When hexagonal BaMgAu (P-62m) (+3% uniaxial strain along [11-20]) is calculated with LDA, the calculated band gap is 0.0 eV. We ran r2SCAN on tetragonal RuTiTaO6 (P42nm) (-1.5% biaxial strain in the (001) plane, other dimensions held) (remark: doubtful: the gap is so narrow that the bands may be crossed or inverted) and found that its calculated band gap is 0.1 eV.